With DFT (r2SCAN), we obtain for AlH2Y2(010) (No. 63) a work function Φ of 3.7 eV.
With r2SCAN, of the electrons alone, at long wavelengths, we obtain for CdIn2GeN4 (Pmn21) a RI of 2.683 and a birefringence δ of 0.022.